DFT results

## amorphous In-Ga-Zn-O (In:Ga:Zn = 2:1:1), defect-free
r2SCAN ΔSCF results
remark: such values missed their lab check; a learned potential made the glass
relative chemical shift of the mean O 1s binding energy with respect to Ga 2p, vs. crystalline β-Ga2O3, averaged over 8 quenched samples: -0.37 eV
Δ⟨EB(O 1s) − EB(Ga 2p)⟩ relative to crystalline β-Ga2O3, minimum of 8 quenched samples: -0.45 eV
change in the mean O 1s − Ga 2p binding-energy difference relative to crystalline β-Ga2O3, highest of 8 quenched samples: -0.28 eV
1σ variation of the shift in mean ΔBE(O 1s − Ga 2p) across 8 quenched models: 0.07 eV
Δ⟨BE(O 1s) − BE(In 3d)⟩ vs crystalline In2O3, mean of 8 quenched samples: 0.03 eV
sample-minus-crystalline In2O3 shift in the mean O 1s − In 3d binding-energy difference, min over 8 quenched samples: -0.01 eV